Simulation summary

With OFR2, we obtain for a neutral missing magnesium atom (v(Mg)) (site 3 of 3) in MoMg3O6 (R3) (periodic cell with 70 atoms) a net spin moment of the cell of 2 μB and a largest spin moment on one atom of 0.197 μB.